DFT-PBEsol run on tungsten molybdenum selenide (WMoSe4), nanosheet finished: calculated band gap = 1.55 eV